Simulation summary

HSE06 (partly with r2SCAN force constants) + T-matrix and Boltzmann transport gives N on P's site in zinc-blende InP (F-43m) (neutral, 1e20 defects/cm³) (remark: the same calculation in r2SCAN missed its lab check) an average phonon-defect relaxation rate 1/τ at 0.5 THz, force-constant change only of 0.0049 ns⁻¹, an average phonon-defect relaxation rate 1/τ at 1 THz, force-constant change only of 0.17 ns⁻¹, an average phonon-defect relaxation rate 1/τ at 1.5 THz, force-constant change only of 2.5 ns⁻¹, an average phonon-defect relaxation rate 1/τ at 2 THz, force-constant change only of 21 ns⁻¹ and an average phonon-defect relaxation rate 1/τ at 3 THz, force-constant change only of 90 ns⁻¹.